Calculated properties

formula; space group; expt.; theory; remark; result
HfMoN2; P-6m2; -; MACE-MPA-0 (machine-learned potential); doubtful: it relaxed to a cell whose proportions differ from the given one's by over 8%; "G_Hill 84.16 GPa; polycrystalline Young's modulus (Hill) 222.6 GPa; C11 389.6 GPa; C12 209.1 GPa; C13 148.1 GPa; C33 215.2 GPa"
Sc2ZnSn; P4/mmm, tetragonal; -; SevenNet-l3i5 (machine-learned potential); doubtful: it relaxed to a cell whose proportions differ from the given one's by over 8%; "G_Hill 13.31 GPa; polycrystalline Young's modulus (Hill) 37.40 GPa; C11 86.25 GPa; C12 58.87 GPa; C13 61.22 GPa; C33 66.62 GPa"
TlCl; Fm-3m; "TlCl (CsCl type, Pm-3m): shear modulus 9.24 GPa (300 K, Hill average from single-crystal constants, ultrasonic pulse); TlCl (Pm-3m): Young's modulus 25 GPa"; rSCAN; -; "G_Hill 6.74 GPa; polycrystalline Young's modulus (Hill) 18.40 GPa; C11 49.52 GPa; C12 9.35 GPa; C44 2.55 GPa"
SnGe; P63mc, hexagonal; -; GFN1-xTB (tight binding); -; "G_Hill 22.41 GPa; polycrystalline Young's modulus (Hill) 60.28 GPa; relative energy E_rel (reference: Pmma structure) 56.40 meV per atom; VRH Poisson's ratio 0.345; Vickers hardness (empirical model) 3.383 GPa; polycrystalline longitudinal elastic wave velocity vl 4.109 km s⁻¹"
Sb2Se2Te; R-3m, rhombohedral; -; rVV10; -; "G_Hill 22.18 GPa; polycrystalline Young's modulus (Hill) 55.73 GPa; C11 78.58 GPa; C12 24.49 GPa; C13 25.32 GPa; C33 46.12 GPa"
CoPtAl; P3m1, trigonal; -; PET-OMat-S (machine-learned potential); -; "G_Hill 69.92 GPa; polycrystalline Young's modulus (Hill) 183.6 GPa; C11 254.8 GPa; C12 118.2 GPa; C13 97.78 GPa; C33 338.6 GPa"
Sc2Ru3Pd3C2; P-4m2, tetragonal; -; PET-OMat-S (machine-learned potential); -; "G_Hill 50.73 GPa; polycrystalline Young's modulus (Hill) 139.8 GPa; C11 321.1 GPa; C12 130.5 GPa; C13 130.1 GPa; C33 298.2 GPa"
FeTi2CSn; P4/mmm; -; MACE-MPA-0 (machine-learned potential); not the ground state; "G_Hill 67.35 GPa; polycrystalline Young's modulus (Hill) 178.8 GPa; C11 295.8 GPa; C12 70.73 GPa; C13 121.9 GPa; C33 346.8 GPa"